At the HSE06-D3(BJ)//r2SCAN+rVV10 with a ωB97M-V cluster correction level, the reaction GeH3* + H* → GeH2* + H2(g) (elimination from an adsorbed fragment; the group's H leaves with the other site's H) at the two atoms of one dimer (Ge-GeH3 and Ge-H) on Ge(001)-(2×1) with all other surface sites capped by H (surface cell area 2.56 nm²) (remark: not checked against measurements; a lower path may exist; may be too high, as the path was followed without spin; the path's product lies well above the lowest) shows a reverse barrier (from the adsorbed products) of 0.51 eV. According to DFT (r2SCAN), a Ga atom (bonded to 5 O; 3.37 Å from the defect) at an O vacancy holding one H (charge -1; as H on metal; the missing O was bonded to 1 Ga and 2 Zn; nearest metals Zn at 1.6 Å, Ga at 1.6 Å, Zn at 2.2 Å, Zn at 2.6 Å and In at 3.3 Å) in amorphous In-Ga-Zn oxide (In:Ga:Zn = 2:1:1) (remark: not checked against measurements; a learned potential made the glass; the structure isn't a minimum in HSE06; it may ionize in a larger cell; metals trap two of the electrons, and in HSE06 such forms are almost never as stable as charge +1; without the cell's charged background, about 0.2 eV higher per unit of positive charge; with the core hole its sign may differ) has an initial-state Ga 1s binding-energy shift (relative to its element's mean in the defect-free film) of -0.42 eV and an initial-state Ga 1s binding-energy shift (relative to the same atom without the defect) of -0.03 eV. According to r2SCAN-D4/SMD//B3LYP-D4, Si–C bond scission in SiF3-CH3, a molecular model of low-k organosilicate glass, via acidic hydrolysis with H3O⁺ in water (extra explicit waters: 6, etchant: 1 M, mechanism: associative) (remark: this method missed its lab check; probably too high, as the hydronium must stay beside the bond) has a Gibbs energy barrier at 25 °C (largest rise from the reactants or any minimum reached first) of 138.2 kJ/mol and a log10 of the Eyring rate per bond in s⁻¹ (25 °C, 1 mol/L of etchant) of -11.4. At the DFT-LDA level, an α-In2Se3-type In2S3 monolayer (ε_biaxial = +1%, optimised from a polar initial guess, 4-coordinated metal side down and 6-coordinated side up) (remark: not checked against measurements; another form is lower than the polar one) shows a valence band maximum relative to the vacuum above of -7.216 eV and a conduction band minimum relative to the vacuum above of -6.117 eV.